DFT results

* Zn2In2GaGe [#2], P-1 order with 67% unlike pairs: PET-OMAD-S (machine-learned potential) (remark: doubtful) energy relative to the P1 order 1.930 meV/atom
* LiAgHgSnS3Te [#8]: LDA (remark: doubtful: it includes the strain energy of another functional's geometry) energy relative to the P1 order 41.22 meV/atom
* Cd2SnSe3S [#8], Cm order with 50% unlike pairs: PBEsol energy relative to the P1 order 49.03 meV/atom
* ordered BaSi0.5Ge0.5Te3 [#2], P-1 order with 0% unlike pairs: HSE06 (remark: doubtful: it includes the strain energy of another functional's geometry) energy relative to the P1 order -0.660 meV/atom
* SrAg2GeS3Se [#4]: M06-SX (remark: doubtful: it includes the strain energy of another functional's geometry) energy relative to the P1 order -0.535 meV/atom
* Cs2H2SSe [#2], P-1 order with 0% unlike pairs: r2SCAN (remark: doubtful: a label or description may not fit the structure that was computed) energy relative to the P1 order -1.176 meV/atom
* Ag2ZnAsSeS3 [Cm], Cm order with 50% unlike pairs: WC (remark: doubtful: it includes the strain energy of another functional's geometry) energy relative to the P1 order 3.119 meV/atom
* Se3S [#5], C2 order with 0% unlike pairs: r2SCAN+D3(BJ) energy relative to the P1 order -10.36 meV/atom